Mg2RhAu4 (I4/mmm, tetragonal) was studied in SCAN+rVV10, where its DOS near E_F (about ±0.4 eV) equals 0.400 states/eV per atom. Within PBEsol, Sr3SeTe2 (P-3m1, trigonal) is found to have a calculated largest spacing between adjacent energy levels near the Fermi level of 1.571 eV and a calculated highest occupied to lowest unoccupied eigenvalue gap of 1.571 eV. Within r2SCAN+rVV10, Ag2MnCr2S6 (C2/m, monoclinic) is found to have a calculated band gap of 0.5 eV. Within HSE06, a neutral Li interstitial in ordered InP0.625Sb0.375 (Cm, monoclinic) (32-atom supercell, referenced to the pure elements) (remark: doubtful: it includes the strain energy of another functional's geometry) is found to have an E_form of -0.1 eV.